Formula; Space group; Case; Method; Remark; Result
Hf3TaNb3C7; Cm; neutral Nb monovacancy (V_{Nb}) (site 3 of 3), 42-atom cell; LDA; -; density of states within about 0.4 eV of the Fermi energy 0.315 states/eV per atom
B6P2AsSb3; P3m1; neutral Sb monovacancy (V_{Sb}) (site 1 of 3), 48-atom cell; HSE; -; "calculated max. energy gap near EF 0.544 eV; calculated highest occupied to lowest unoccupied eigenvalue gap 0.544 eV; total spin moment per cell 1 Bohr magnetons; largest atomic spin magnetic moment 0.369 Bohr magnetons"
Ba4Sr4Ca5; I4/m; (101) surface, 11.0 Å film; r²SCAN; -; "mean NN distance 3.996 angstrom; z_max − z_min of the slab's atomic positions 10.15 angstrom; shortest interatomic contact 3.806 angstrom"
Zn6InGa8; R-3; -; PET-MAD-S 1.6 (machine-learned potential); -; average volume per atom 18 A^3/atom
LuCr4Al8; I4/mmm; neutral Lu on the Al site (Lu_{Al}) (12-fold site), 26-atom cell, from the pure elements; GGA-PBEsol; doubtful; E_form 1.9 eV
Y4SnSbS2; P2/m; -; GGA-PBEsol; -; "density of states within about 0.4 eV of the Fermi energy 0.405 states/eV per atom; GH 39.01 GPa; aggregate Young's modulus Y (VRH) 99.78 GPa; Γ-point frequency of the computational cell's topmost phonon branch 256.4 1/cm; Hill-averaged Poisson ratio 0.279; polycrystalline longitudinal sound velocity 4.761 km/s"
Ca2PdZn7; P-4m2; neutral B interstitial defect (B_{i}), 30-atom cell; r²SCAN; -; density of states within about 0.4 eV of the Fermi energy 0.396 states/eV per atom
PbAl2ZrO6; P-3m1; -; GGA-PBEsol; -; bulk modulus 162 GPa
WMo10; C2/m; -; r2SCAN+SOC; -; density of states within about 0.4 eV of the Fermi energy 0.584 states/eV per atom
Ag2Ga2S3Te; C2; Ga-site Pb (Pb_{Ga}), 1 in 8; LDA; -; "calculated max. energy gap near EF 0.603 eV; calculated highest occupied to lowest unoccupied eigenvalue gap 0.000 eV"
Ta2TiC3; Pmmm; neutral C vacancy (site 1 of 4), 48-atom cell; GGA-PBEsol; -; density of states within about 0.4 eV of the Fermi energy 0.305 states/eV per atom
MgCd2S2Te; P3m1; (11-20) surface, 8.5 Å film; r²SCAN; -; surface energy σ 0.3 J m⁻²